the gas-phase dissociative ionization e⁻ + Rh(MeCp)(C2H4) → Rh(C2H4)⁺ + MeCp + 2 e⁻ was studied in r²SCAN-D4//ωB97X-D3(BJ) (remark: not checked against measurements), where its thermochemical threshold energy at 0 K equals 10.44 eV.
the reaction TeH(CF$_{3}$)(g) + e⁻ → Te(CF$_{3}$)⁻(g) + H(g) was studied in ωB97M-V//ωB97X-D3(BJ) (remark: not checked against measurements), where its thermochemical threshold energy at 0 K equals 0.11 eV.
the gas-phase EI fragmentation PbOF + e⁻ → [PbO]⁺ + F + 2e⁻ was studied in r²SCAN-D4//ωB97X-D3(BJ) (remark: not checked against measurements), where its thermochemical threshold energy at 0 K equals 12.08 eV.
the gas-phase dissociative electron attachment e⁻ + SiMe2I2 → SiMe2I⁻ + I was studied in B2GP-PLYP-D3(BJ)//ωB97X-D3(BJ) (remark: not checked against measurements), where its thermochemical threshold energy at 0 K equals 1.55 eV.
the gas-phase dissociative ionization e⁻ + InH2(OMe) → InH(OMe)⁺ + H + 2 e⁻ was studied in ωB97M-V//ωB97X-D3(BJ) (remark: not checked against measurements), where its thermochemical threshold energy at 0 K equals 9.95 eV.
Within CCSD(T)//ωB97X-D3(BJ), the gas-phase dissociative ionization e⁻ + TiMe4 → TiMe3 + CH3⁺ + 2 e⁻ (remark: not checked against measurements) is found to have a thermochemical threshold energy at 0 K of 12.59 eV.
Within r²SCAN-D4//ωB97X-D3(BJ), the gas-phase dissociative electron attachment e⁻ + Ti(NH2)(NMe2)2 → Ti(NMe2)2 + NH2⁻ (remark: not checked against measurements) is found to have a thermochemical threshold energy at 0 K of 3.44 eV.
Within PBE0-D3(BJ)//ωB97X-D3(BJ), the gas-phase ion-pair formation e⁻ + SiF3(OtBu) → SiF3⁻ + OtBu⁺ (rearranged) + e⁻ (remark: not checked against measurements) is found to have a thermochemical threshold energy at 0 K of 8.85 eV.
the F⁻ + SnBr$_{2}$⁺ ion-pair channel of gas-phase SnFBr$_{2}$ under electron impact was studied in r²SCAN-D4//ωB97X-D3(BJ) (remark: not checked against measurements), where its thermochemical threshold energy at 0 K equals 9.23 eV.
Within ωB97M-V//ωB97X-D3(BJ), the gas-phase reaction e + HfOI$_{2}$ → HfI$_{2}$ + O⁺ + 2e (remark: not checked against measurements; spin-contaminated) is found to have a thermochemical threshold energy at 0 K of 21.11 eV.
Within ωB97M-V//ωB97X-D3(BJ), the gas-phase ion-pair formation e⁻ + SnF2I → SnFI⁺ + F⁻ + e⁻ (remark: not checked against measurements) is found to have a thermochemical threshold energy at 0 K of 8.74 eV.
Within CCSD(T)//ωB97X-D3(BJ), dissociative electron ionisation of an isolated SnH$_{3}$(SiH$_{3}$) molecule into SnH$_{3}$⁺, neutral SiH$_{3}$ and 2 outgoing electrons (remark: not checked against measurements) is found to have a thermochemical threshold energy at 0 K of 10.45 eV.